DFT results

Within LDA, the antipolar o-phase of ZrO₂ with space group P 2_1/b 2_1/c 2_1/a (Pbca) (epitaxial constraint: polar phase (101), biaxial strain -3%, orientation chosen by lowest energy for this phase) (remark: not checked against measurements) is found to have an energy relative to the polar Pca21 film of -27.2 meV per formula unit.
tin-doped Hf₀.₅Zr₀.₅O₂, antipolar orthorhombic phase (Pbca), dopant concentration 6.25% of cation sites (coherent with the (111) plane of the polar phase at +2% biaxial strain, in its own most stable orientation, one SQS supercell (Hf₁₅Zr₁₅Sn₂O₆₄)) was studied in HSE06 on r2SCAN+rVV10 geometries (remark: not checked against measurements), where its energy relative to the polar Pca21 film equals 13.2 meV per formula unit.
polar orthorhombic (Pca21) Hf0.5Zr0.5O2 with Ba on 6.25% of the cation sites and compensating vacancies on 3.12% of the O sites (clamped to the polar phase's (111) plane at +2% biaxial strain, in its own lowest orientation, one quasi-random Hf15Zr15Ba2O62 cell) was studied in LDA (remark: not checked against measurements; the polar phase is strongly distorted; the best-oriented polar phase is strongly distorted), where its energy relative to the polar Pca21 film equals 0.0 meV per formula unit.
Gd-doped polar orthorhombic HfO₂ (Pca2₁) with Gd on 12.5% of cation sites and charge-compensating vacancies on 3.12% of O sites (coherent with the (001) plane of the polar phase at +2% biaxial strain, in its own most stable orientation, one SQS supercell (Hf₂₈Gd₄O₆₂)) was studied in r2SCAN+rVV10 (remark: not checked against measurements), where its energy relative to the polar Pca21 film equals -17.1 meV per formula unit.
Be-doped polar orthorhombic HfO₂ (Pca2₁) with Be on 3.12% of cation sites and charge-compensating vacancies on 1.56% of O sites (coherent with the (001) plane of the polar phase at +2% biaxial strain, in its own most stable orientation, one SQS supercell (Hf₃₁BeO₆₃)) was studied in HSE06 on r2SCAN+rVV10 geometries (remark: not checked against measurements), where its energy relative to the polar Pca21 film equals -4.5 meV per formula unit.
antipolar orthorhombic (Pbca) Hf0.5Zr0.5O2 with Sr on 3.12% of the cation sites and compensating vacancies on 1.56% of the O sites (clamped to the polar phase's (001) plane at +2% biaxial strain, in its own lowest orientation, one quasi-random Zr16Hf15SrO63 cell) was studied in r2SCAN (remark: not checked against measurements), where its energy relative to the polar Pca21 film equals -23.8 meV per formula unit.
tin-doped HfO₂, antipolar orthorhombic phase (Pbca), dopant concentration 6.25% of cation sites (coherent with the (001) plane of the polar phase at -2% biaxial strain, in its own most stable orientation, one SQS supercell (Hf₃₀Sn₂O₆₄)) was studied in HSE06 on r2SCAN+rVV10 geometries (remark: not checked against measurements), where its energy relative to the polar Pca21 film equals -50.9 meV per formula unit.
Within LDA, O-deficient, Sr-doped monoclinic ZrO₂ (P21/c), 6.25% of cation sites holding Sr and 3.12% of O sites empty for charge neutrality (coherent with the (001) plane of the polar phase at -2% biaxial strain, in its own most stable orientation, one SQS supercell (Zr₃₀Sr₂O₆₂)) (remark: not checked against measurements) is found to have an energy relative to the polar Pca21 film of 12.0 meV per formula unit.